Computed values

K2CaZr(C2O4)4·8H2O [I-4] | hybrid DFT (HSE06) | calculated band gap 4.90 eV
BiLaSbO6 [P-31c] | r2SCAN+rVV10 | formation energy -2.05 eV/atom
(01-12)-oriented quartz-type AlAsO4 surface | DFT (r2SCAN) | surface energy 0.86 J/m2
Mn3Zn2Ga [P-3m1], (10-12) surface | DFT (r2SCAN) | work function 4.47 eV
Mo2SiO7 [P-1] | r2SCAN+rVV10 | calculated band gap 0.77 eV
ScS2 [C2/c] | r2SCAN+rVV10 | volume 21.6 Å³/atom
VPtSbS6 [P2_1/m] | r2SCAN+rVV10 | density 5.08 g/cm³ | energy above competing phases 17 meV/atom | cohesive energy 4.17 eV/atom
Ga4Ge3 [C2/c] | DFT (r2SCAN) | volume 21.3 Å³/atom